Formula & System & Functional & Remark & Energy of the pre-reaction complex relative to the gas-phase molecule and the bare glass [eV] \\
\hline
a-SiBCN containing 8 at.% H (Si28B24N54C8H10 cell) & reaction Si-N + HF → Si-F + H-N of one molecule with one Si-N bond, one reaction site chosen for its low-lying saddle point, scissile bond 1.86 Å, target Si with a first shell of 3 N and 1 C, leaving N shared by 3 Si at 107° and 119° to the scissile bond & r²SCAN on r²SCAN+rVV10 geometries & not checked against measurements; the glass is a bond-switching model; this glass's gap and easiest reactions may be those of defects & -0.76 \\